Simulation summary

Ba3Mg2CdO6 [C2]; DFT-PBEsol; E_form: -2.4 eV per atom
CaInN [P4/nmm]; PET-OMAD-S (machine-learned potential); cell volume per atom: 18 Å³/atom
IBrCl2 [P-1], at 2 GPa; r2SCAN+D3(BJ); cell volume per atom: 28 Å³/atom
barium hexafluoroiridate(IV) [R-3m]; optPBE-vdW; N(E) within ~0.2 eV of EF: 0.930 states/eV per atom; spin polarization near the Fermi level: -97.78 %; max. atomic spin moment ms: 0.700 μ_B
Ag5H4F [R-3m]; mTASK; CBM effective mass: 0.14 m_e
Cs2TaOF5 [I4mm]; DD-RSH-CAM+SOC; calculated bandgap: 10.4 eV
AlB3P2As2 [P3m1], -1% biaxial strain in the (0001) plane; HSEsol; calculated bandgap: 0.0 eV
InGaPSb [R3m], +3.6% uniaxial strain along [0001], other dimensions held; PET-OMat-S (machine-learned potential) (remark: without LO-TO splitting); ω_max(Γ): 286 cm⁻¹